First-principles data

[LDA (VWN)] ordered PbS0.25Se0.5Te0.25 (C2/m), +1% uniaxial strain parallel to [010]: computed smallest direct gap = 0.300 eV
[DFT (PBEsol)] rhombohedral NdOF (R-3m), -3% biaxial strain in the (0001) plane: largest spin moment on one atom = 2.827 μB, energy relative to the unstrained cell = 19.37 meV/atom, mean in-plane stress, positive in tension = -7.138 GPa